DFT (PBEsol) predicts that InGaCrAlO6 (R3, rhombohedral) has an energy of mixing from In2CrAlO6 and Ga2CrAlO6 in the R3 structure of 14.52 meV/atom, a Poisson's ratio (Hill average) of 0.290, a longitudinal speed of sound in a polycrystal of 7.588 km/s, a transverse speed of sound in a polycrystal of 4.127 km/s and an elastic Debye temperature of 636.2 K.